crystal & system & method & remark & result \\
\hline
interstitial H at the coincidence interface of tetragonal MoSi2(110) with two sheets of graphene & one solute atom in 0.71 nm², cells matched 4:13 at the surfaces, in-plane twist 13.9°, graphene strains 2.1% and 1.8% & r2SCAN+rVV10 & not checked against measurements; an idealized interface, with no sites tried inside the graphene & E$_{seg}$,FS (interstitial site in bulk MoSi$_2$, solute on the MoSi$_2$ fracture surface, negative if favourable) -1.55 eV \\
silicon-doped Hf$_{0.5}$Zr$_{0.5}$O$_2$, antipolar orthorhombic phase (Pbca), dopant concentration 6.25% of cation sites & in-plane lattice fixed to the polar phase's (111) plane at +3% biaxial strain, most stable orientation of this phase, one Hf$_{15}$Zr$_{15}$Si$_2$O$_{64}$ special quasirandom structure & PBEsol & not checked against measurements & smallest pseudocubic lattice constant 5.081 angstrom; second-longest pseudocubic lattice parameter 5.107 angstrom; longest pseudocubic lattice parameter 5.270 angstrom \\
the gas-phase reaction Al(nPr)Cl2 → AlCl2 + nPr & - & a collision-limit estimate on ωB97M(2)//PBE0-D3(BJ) & not checked against measurements & upper-limit estimate of log10(k$_∞$ / s⁻¹) at T = 200 °C -17.7; upper-limit estimate of log10(k$_∞$ / s⁻¹) at T = 300 °C -11.2; upper-limit estimate of log10(k$_∞$ / s⁻¹) at T = 400 °C -6.7 \\
reaction MoO2(acac)2(g) + 1/3 HCOOH(g) → Mo(s) + 11/3 CH3CHO(g) + 3 CO(g) & acac: acetylacetonate & RPBE//rev-vdW-DF2 & this method missed its lab check, putting depositions too far uphill & ΔE$_{rxn}$ (electronic) 5.10 eV; Gibbs free energy of reaction at 200 °C and 1 bar partial pressure of each gas 0.36 eV; Gibbs free energy of reaction at 300 °C and 1 bar partial pressure of each gas -0.52 eV; Gibbs free energy of reaction at 400 °C and 1 bar partial pressure of each gas -1.40 eV \\
low-density amorphous InGaZnO$_4$ (4.75 g/cm³) & O atom (bonded to 1 In, 1 Ga and 1 Zn at 1.91 to 2.05 Å), quenched sample no. 7, free of defects & LAK on r2SCAN geometries & such values missed their lab check; a learned potential made the glass & nuclear quadrupole coupling constant C_Q of ¹⁷O 4.67 MHz \\
amorphous HfO2 with 6.7 OH per nm² & reaction [C4H9S]* + HfI4 → I* + [C4H9S]HfI3 at a full inhibitor layer of butanethiol (bound by BuSH + OH* → C4H9S* + H2O; 3.3 per nm²), less one molecule per cell,, 1.19 nm² cell, gas at 10 Pa & transition-state theory on rev-vdW-DF2//r2SCAN+rVV10 & not checked against measurements; from a constrained structure, not a true saddle; one patch of a glass that a learned potential made; with estimated vibrations & log10 of the first-order rate constant for reaction of the adsorbed species, in s⁻¹, at 250 °C 11.3 \\
gaseous Ti(SiCl2F)F3 & - & ωB97X-D3(BJ) & - & permanent electric dipole moment (μ) 1.15 D \\
fluorinated w-ZnO(10-10) (11.9 F/nm²) & ligand transfer F* + GeCl4 → Cl* + GeFCl3, which hands Cl to a top Zn atom (originally bonded to 4 F and 1 O), 1.34 nm² surface cell & transition-state theory on r2SCAN+rVV10 & this method missed its lab check on barriers; the surface is metastable, as it has a lower form & log10 of the gas-surface reaction rate per open site in s⁻¹ at 1 Torr and 150 °C, gas phase as the initial state 0.8; log10 of the gas-surface reaction rate per open site in s⁻¹ at 1 Torr and 250 °C, gas phase as the initial state 0.9; log10 of the gas-surface reaction rate per open site in s⁻¹ at 1 Torr and 350 °C, gas phase as the initial state 0.9; log10(k/s⁻¹) from the adsorbed state at 150 °C 5.9; log10(k/s⁻¹) from the adsorbed state at 250 °C 7.0; log10(k/s⁻¹) from the adsorbed state at 350 °C 7.8 \\
clean TiN(100) & O atom (bonded to S) of intact adsorbed MeSO3H, θ = 0.86 nm⁻² & r2SCAN on r2SCAN+rVV10 geometries & at best metastable, as a reacted form is lower & ground-state Bader charge of O -1.31 e \\
polar orthorhombic (Pca21) HfO2 with Sr on 3.12% of the cation sites and compensating vacancies on 1.56% of the O sites & (001) film at -1% biaxial strain, one quasi-random Hf31SrO63 cell & r2SCAN+rVV10 & - & mean Bader charge on Sr atoms 1.58 e; mean Bader charge on Hf atoms 2.72 e; mean Bader charge on O atoms -1.36 e \\
initially bare Ir(111), after adsorbing 5.2 N per nm² & 0.76 nm² cell & rev-vdW-DF2//r2SCAN+rVV10 & r2SCAN+rVV10 missed its lab check on level shifts & E$_{vac}$ − E$_F$ 6.11 eV; work function shift with respect to the unmodified surface 0.34 eV \\
dissociative ionization of gaseous Ga(SiCl$_3$)Cl$_2$ to GaCl$_2$⁺ + SiCl$_3$ + 2e⁻ by electron impact & - & PBE0-D3(BJ)//ωB97X-D3(BJ) & not checked against measurements & 0 K thermochemical threshold energy 10.93 eV \\